gas-phase dissociation Si(OH)(OtBu) → Si(OH) + OtBu
functional: CCSD(T)//ωB97X-D3(BJ)
remark: not checked against measurements
D_0: 4.93 eV

gas-phase fragmentation of Ru(C$_{6}$H$_{6}$) into atomic ruthenium and C$_{6}$H$_{6}$
functional: PBE0-D3(BJ)//ωB97X-D3(BJ)
remark: not checked against measurements; an atom's spin-orbit lowering may be too small
D_0: 1.77 eV

gas-phase dissociation BMe2(OMe) → BMe(OMe) + CH3
functional: r2SCAN-D4//ωB97X-D3(BJ)
remark: not checked against measurements
D_0: 4.03 eV

cleavage of the CF$_{2}$I–H bond in gas-phase CHF$_{2}$I
functional: B2GP-PLYP-D3(BJ)//ωB97X-D3(BJ)
remark: not checked against measurements
D_0: 4.08 eV

the gas-phase dissociation H2Se → SeH + H
functional: r2SCAN-D4//ωB97X-D3(BJ)
remark: not checked against measurements
D_0: 3.28 eV

gas-phase dissociation ZnMe(NHtBu) → ZnMe + NHtBu
functional: B2GP-PLYP-D3(BJ)//ωB97X-D3(BJ)
remark: not checked against measurements
D_0: 3.38 eV

gas-phase dissociation SiF(NMe2) → Si(NMe2) + F
functional: ωB97M-V//ωB97X-D3(BJ)
remark: not checked against measurements
D_0: 6.41 eV

cleavage of the Si(SH)–H bond in gas-phase SiH(SH)
functional: B2GP-PLYP-D3(BJ)//ωB97X-D3(BJ)
remark: not checked against measurements
D_0: 3.09 eV

gas-phase dissociation InH(OMe)2 → In(OMe)2 + H
functional: CCSD(T)//ωB97X-D3(BJ)
remark: not checked against measurements
D_0: 2.92 eV

gas-phase dissociation Ir(hfac)(C2H4) → Ir(hfac) + C2H4, hfac: hexafluoroacetylacetonato
functional: ωB97M-V//ωB97X-D3(BJ)
remark: not checked against measurements
D_0: 2.46 eV

gas-phase dissociation ZnMe(GeH3) → Zn(GeH3) + CH3
functional: CCSD(T)//ωB97X-D3(BJ)
remark: not checked against measurements
D_0: 3.08 eV

the gas-phase dissociation SiI(OMe) → Si(OMe) + I
functional: r2SCAN-D4//ωB97X-D3(BJ)
remark: not checked against measurements
D_0: 3.17 eV

the gas-phase dissociation Te(SH)2 → Te(SH) + SH
functional: B2GP-PLYP-D3(BJ)//ωB97X-D3(BJ)
remark: not checked against measurements
D_0: 2.13 eV

gas-phase dissociation Mn(MeCp) → Mn + MeCp
functional: r2SCAN-D4//ωB97X-D3(BJ)
remark: not checked against measurements
D_0: 2.74 eV

cleavage of the V(CF$_{3}$)Cl$_{2}$–Cl bond in gas-phase V(CF$_{3}$)Cl$_{3}$
functional: r2SCAN-D4//ωB97X-D3(BJ)
remark: not checked against measurements
D_0: 3.69 eV

the gas-phase dissociation SiH2BrI → SiH2I + Br
functional: PBE0-D3(BJ)//ωB97X-D3(BJ)
remark: not checked against measurements
D_0: 3.79 eV